First-principles data

Au2Sn3 in P63/mmc by PBEsol => ΔEf -0.19 eV per atom